DFT results

Calculations on a K_i center in B4C (No. 8) with r2SCAN meta-GGA (remark: this charge state isn't settled) yield a d_min(K–C), q = -1 of 2.24 Å and a d_min(K–C), q = -2 of 2.24 Å.